Calculations on the band of the bend of OH bonded to Si (mixed with the Si-O stretch of OH bonded to Si; motion of the slab's own bonds; the 3rd highest in wavenumber of 3 such; 3 modes per cell) on a-SiO$_2$ terminated by OH at an areal density of 4.1 nm⁻² (1.5 nm² supercell) with GGA-PBEsol (remark: not checked against measurements; one small patch, and a learned potential made the glass; less sure, as it couples to atoms that were held) yield an infrared intensity per cell for polarization perpendicular to the surface of 110 km/mol.